First-principles data

With DFT-r2SCAN, we obtain for the Zr-Ti compound ZrTi2 (P6/mmm) (+1% biaxial strain in the (0001) plane) a density of electronic states g(E) within roughly 0.2 eV on either side of the Fermi level of 0.934 states/eV per atom, an avg. Fermi velocity vF of 2.376 10⁵ m/s, a strain energy Es of 2.254 meV/atom and an avg. in-plane stress (+ = tension) of 2.213 GPa. Calculations on the Ta-Pt-Pd compound Ta6PtPd (P4/mmm) with DFT-PBEsol yield a density of electronic states g(E) within roughly 0.2 eV on either side of the Fermi level of 0.961 states/eV per atom. Calculations on hafnium ruthenium titanium nitride (HfRuTiN3) (P3m1) with DFT-PBE yield a density of electronic states g(E) within roughly 0.2 eV on either side of the Fermi level of 0.446 states/eV per atom, a direction-averaged Drude plasma frequency of 4.322 eV, an in-plane Drude plasma frequency of 4.007 eV, a Drude plasma energy ħω_p along the c axis of 4.891 eV, a direction-averaged ρλ of 11.69 10⁻¹⁶ Ω m² and an in-plane ρ0 × λ (⊥ c) of 12.85 10⁻¹⁶ Ω m². Calculations on AgCu4Al5 (C2/m) with DFT-r2SCAN yield a density of electronic states g(E) within roughly 0.2 eV on either side of the Fermi level of 0.196 states/eV per atom. With AM05, we obtain for the Ru-Rh compound Ru9Rh (P-6m2) a density of electronic states g(E) within roughly 0.2 eV on either side of the Fermi level of 0.848 states/eV per atom. With DFT-PBEsol, we obtain for LiTiO2 (P4/mmm) a density of electronic states g(E) within roughly 0.2 eV on either side of the Fermi level of 0.273 states/eV per atom, an avg. Fermi velocity vF of 5.650 10⁵ m/s, an isotropic shear modulus μ (Hill approximation) of 134.0 GPa, a Young's modulus E in the Hill approximation of 331.6 GPa, an elastic stiffness constant C11 of 312.4 GPa and an elastic stiffness constant C12 of 180.9 GPa. With DFT-PBE, we obtain for VTi3C2N2 (R3m) a density of electronic states g(E) within roughly 0.2 eV on either side of the Fermi level of 0.403 states/eV per atom. Calculations on Al2Ta3C3Si2 (R3m) (-0.75% biaxial strain in the (10-10) plane) with DFT-PBEsol yield a density of electronic states g(E) within roughly 0.2 eV on either side of the Fermi level of 0.231 states/eV per atom, a strain energy Es of 2.105 meV/atom and an avg. in-plane stress (+ = tension) of -3.317 GPa.